DFT results

At the GFN1-xTB (tight binding) level, wurtzite SiGe in P6_3mc (uniaxially strained by -1% along [1-100]) shows a lowest zone-center optical phonon frequency (negative if imaginary) of 61.74 cm⁻¹. At the PET-MAD-S 1.6 (machine-learned potential) level, HfSi in Cmmm (remark: doubtful: it relaxed to a cell whose proportions differ from the given one's by over 8%) shows a lowest zone-center optical phonon frequency (negative if imaginary) of 68.71 cm⁻¹. According to TPSS, tetragonal GeO2 (P = 9 GPa) has a lowest zone-center optical phonon frequency (negative if imaginary) of 121.7 cm⁻¹. At the PET-MAD-S 1.6 (machine-learned potential) level, fluorite-type NiSi2 (uniaxially strained by -1.5% along [001]) shows a lowest zone-center optical phonon frequency (negative if imaginary) of 323.4 cm⁻¹. According to MACE-MPA-0 (machine-learned potential), NaCoO2 in C2/m (remark: doubtful: it relaxed to a cell whose proportions differ from the given one's by over 8%) has a lowest zone-center optical phonon frequency (negative if imaginary) of 159.6 cm⁻¹. At the MACE-MPA-0 (machine-learned potential) level, KRbAu2 in Fm-3m (-2.4% biaxial strain in the (001) plane, other dimensions held) shows a lowest zone-center optical phonon frequency (negative if imaginary) of 26.24 cm⁻¹. According to PBE, MoW in Cmmm (lattice fixed to that of TiW) has a lowest zone-center optical phonon frequency (negative if imaginary) of 137.5 cm⁻¹. According to GFN1-xTB (tight binding), Ga5InN6 in R3 has a lowest zone-center optical phonon frequency (negative if imaginary) of 86.91 cm⁻¹. At the PBE level, a sheet of MoTe2 (+4.8% uniaxial strain along a shortest lattice vector, other dimensions held) shows a lowest zone-center optical phonon frequency (negative if imaginary) of 108.9 cm⁻¹. According to PET-MAD-S 1.6 (machine-learned potential), Ca4BiNbS8 in C2/m has a lowest zone-center optical phonon frequency (negative if imaginary) of -181.9 cm⁻¹. At the PBEsol level, CsKPdF6 in F-43m shows a lowest zone-center optical phonon frequency (negative if imaginary) of 40.68 cm⁻¹. According to PBEsol, Ba2ZrTiO6 in I4/mmm (on the lattice of Sr2ZrTiO6) has a lowest zone-center optical phonon frequency (negative if imaginary) of 100.2 cm⁻¹, an orientationally averaged electronic relative permittivity εr,∞ of 5.668, an isotropically averaged refractive index n(λ → ∞) of 2.381 and a birefringence Δn (ne − no) of -0.013.